ωB97M-V//r²SCAN+rVV10 run on β-Si3N4(0001) with 6.0 NH2 and 6.0 NH per nm², etch step (*N)2SiF2 + HF(g) + NH3(g) → (*N)SiF3 + *NH + NH3(g) (HF breaking the Si-N back bond, with NH3 as the proton's relay; once the site has reacted with 1 HF; the site also has a dative bond to *NH2), 1.50 nm² cell (remark: not checked against measurements; a better way to the gas may need less) finished: desorption energy of the gaseous product = 0.37 eV
HSE06-D3(BJ)//r²SCAN+rVV10 run on low-temperature quartz SiO2(0001) with 9.7 F per nm², etch step (*O)SiF3 + Cl(g) → *O• + SiClF3(g) (Cl• breaking the last Si-O back bond, from the Si side; once the site has reacted with 1 HF), A = 1.44 nm² per surface cell (remark: not checked against measurements) finished: desorption energy of the gaseous product = 0.41 eV
ωB97M-V//r²SCAN+rVV10 run on GaN(0001) with a mixed termination of 75% Ga–OH and 25% Ga–H2O, etch step *Ga + *OH + HBr(g) → *Ga-Br + H2O(g) (HBr turning OH into H2O), A = 1.05 nm² per surface cell (remark: not checked against measurements; a better way to the gas may need less; other bonds change too; the polar slab has an unscreened field; the surface is metastable, as it has a lower form) finished: desorption energy of the gaseous product = 0.10 eV
HSE06-D3(BJ)//r²SCAN+rVV10 run on hydroxylated α-Al2O3(0001), with 15.3 bridging OH per nm², reaction O-H* + Sn(tBu)(NMe2)3 → O-Sn(tBu)(NMe2)2* + HNMe2 (first ligand exchange), lateral cell size 1.37 nm² (remark: not checked against measurements; includes a rearrangement after desorption; other bonds change too) finished: desorption energy of the gaseous product = -1.05 eV